First-principles data

compound & method & band offset VBM(Na2O) − VBM(CuGaS2) [eV] & band offset CBM(Na2O) − CBM(CuGaS2) [eV] \\
\hline
Fm-3m Na2O(110) on I-42d CuGaS2(101), fit 2 & r²SCAN+rVV10 with HSE06 band edges & -0.0831 & 1.33 \\